Simulation summary

Task: estimate the GGA-PBE result for a (100) slab of ordered Hf<sub>0.5</sub>Ti<sub>0.5</sub>O<sub>2</sub> (space group P-42<sub>1</sub>m) (film thickness 9.5 Å).
Answer: surface formation energy 0.8 J/m^2

Q: What does PET-OMat-S (machine-learned potential) give for a (11-20) slab of In<sub>2</sub>GaAsSb<sub>2</sub> (space group P3m1) (film thickness 6.6 Å)?
A: The surface formation energy is 0.4 J/m^2.

Q: What does PBE+D4 give for the (11-20) surface of HgCd2S2Se (space group P3m1) (8.4 Å film)?
A: The surface formation energy is 0.4 J/m^2.

Q: What does r2SCAN+D4 give for the (110) surface of fluorite-type LaH2 (space group Fm-3m) (9.9 Å film)?
A: The surface formation energy is 1.0 J/m^2.

Q: What does SevenNet-0 (machine-learned potential) give for a (100) slab of Ag<sub>2</sub>CuSn (space group Pmn2<sub>1</sub>) (film thickness 6.9 Å)?
A: The surface formation energy is 0.6 J/m^2.

Task: estimate the GGA-PBE result for a (110) slab of GaSb (gallium(III) antimonide) (film thickness 8.8 Å).
Answer: surface formation energy 0.4 J/m^2

Task: estimate the GGA-PBE result for the (010) surface of AlMo (space group Cmmm) (8.7 Å film).
Answer: surface formation energy 1.9 J/m^2

Q: What does r²SCAN give for the (11-20) surface of Al2CS (space group R3m) (8.5 Å film) (remark: doubtful: it includes the strain energy of another functional's geometry)?
A: The surface formation energy is 1.2 J/m^2.